NiCoSi4 in R-3m, substitutional As impurity at the Si site (As_Si) (10-fold site), 1/16 substitution by PBE -> lattice constant a 3.826 Å, lattice constant c 18.77 Å, mean distance from the doped site to its 10 nearest neighbours 2.589 Å, change in volume per atom 1.772 %
ordered Mg0.5Cd0.5S in P3m1 by r2SCAN -> lattice constant a 4.091 Å, lattice constant c 6.627 Å
ZrOs in Pm-3m, Co substituting for Os, 25% Co by PBE -> lattice constant a 3.268 Å, mean distance from the doped site to its 8 nearest neighbours 2.831 Å, change in volume per atom -1.228 %
BiScSSeTe, 2D sheet by LDA -> lattice constant a 3.929 Å, lattice constant b 6.937 Å, height between the outermost atoms 6.697 Å
WMoB4 in P-6m2 by PBE -> lattice constant a 3.018 Å, lattice constant c 14.00 Å
Ge5Si in Imm2, at a (001) biaxial strain of -0.75% by PBEsol -> lattice constant a 3.953 Å, lattice constant b 11.85 Å, lattice constant c 5.655 Å
HfSnSSe3 in P3m1, As substituting for Se (site 1 of 3), 1 in 12 by PBE+D3(BJ) -> lattice constant a 3.735 Å, lattice constant c 11.78 Å, mean distance from the doped site to its 3 nearest neighbours 2.663 Å, change in volume per atom -1.765 %
ordered AlAs0.875Sb0.125 in Pm by r2SCAN -> lattice constant a 9.671 Å, lattice constant b 4.049 Å, lattice constant c 9.672 Å
ordered GaP0.25As0.75 in R3m by PBE -> lattice constant a 4.021 Å, lattice constant c 39.39 Å, density 4.827 g/cm³, mean distance to the nearest neighbour 2.446 Å, shortest distance between two atoms 2.389 Å
TaWSSe3 in P3m1 by r2SCAN+D3(BJ) -> lattice constant a 3.340 Å, lattice constant c 12.81 Å
Ta3SbO10 in Pm by PBE -> lattice constant a 3.882 Å, lattice constant b 3.877 Å, lattice constant c 13.15 Å, β of the conventional cell 90.71 °
ordered Si0.5Ge1.5N2O in P1 by PBEsol -> lattice constant a 5.072 Å, lattice constant b 5.448 Å, lattice constant c 5.452 Å